{"compound": "am-InGaZnO₄", "system": "O atom (bonded to 1 In, 1 Ga and 2 Zn; to 1 In, 1 Ga and 1 Zn without the defect; 2.51 Å from the defect) at an O vacancy holding one H (charge -1; as H on metal; the missing O was bonded to 3 In and 1 Zn; nearest metals In at 2.1 Å, Zn at 2.3 Å, In at 2.5 Å, In at 2.8 Å and Ga at 3.0 Å)", "method": "r²SCAN", "remark": "such values missed their lab check; a learned potential made the glass; it may ionize in a larger cell; metals trap two of the electrons, and in HSE06 such forms are almost never as stable as charge +1; includes a lasting rearrangement of the glass", "C_Q(¹⁷O) [MHz]": 2.98, "quadrupolar asymmetry parameter ηQ": 0.38}